DFT results

crystal	symmetry	case	method	remark	Bader charge [e]	shortest O-Si distance [Å]
O2Si(01-11) surface	P3121	O atom 0.90 Å under the outermost atom of a stepped α-quartz surface, 16.7 Å slab, 7.31 × 9.83 Å cell at 110°, one of the two slab faces	r2SCAN	the slab may have begun to change phase, so it may depend on the thickness; the clean faces are a reconstruction, which may need heat to form; may depend on the slab's thickness; the indices depend on the axes' setting, which may be turned 180° about c from the usual one	-1.62	1.606